Simulation summary

We ran PET-OMat-S (machine-learned potential) on Cu2GaAlSe4 (Ama2, #40) and found that its bulk modulus K is 60 GPa. We ran SevenNet-0 (machine-learned potential) on NbWCo10 (P312) and found that its bulk modulus K is 218 GPa. We ran HSE on Hf6CO2 (P-31m, #162) and found that its bulk modulus K is 179 GPa. When Li2C2N2SeS (Pm) is calculated with PET-MAD-S 1.6 (machine-learned potential), the bulk modulus K is 16 GPa. We ran r²SCAN on SrCaS4 (C2/m, #12) and found that its bulk modulus K is 46 GPa. When ScAlO3 (R-3, #148) is calculated with MACE-MPA-0 (machine-learned potential), the bulk modulus K is 156 GPa. Experiment gives ScAlO3 (orthorhombic perovskite, Pnma) a bulk modulus of 232 GPa (298 K). When antiperovskite Sc3InN is calculated with GGA-PBEsol, the bulk modulus K is 115 GPa. We ran MACE-MPA-0 (machine-learned potential) on RhPt6Ag3 (P3m1) and found that its bulk modulus K is 176 GPa. When Ac2OH4 (R-3m, #166) is calculated with HSE, the bulk modulus K is 82 GPa. We ran EAM (force field) on Pt2FeNi (Imm2) (remark: doubtful: it relaxed to a cell whose proportions differ from the given one's by over 8%) and found that its bulk modulus K is 241 GPa. When RbKNaAs (P63mc, #186) is calculated with GGA-PBEsol, the bulk modulus K is 16 GPa. We ran DFT-LDA on Ca2Ge4Se3S3 (P2/m, #10) and found that its bulk modulus K is 68 GPa.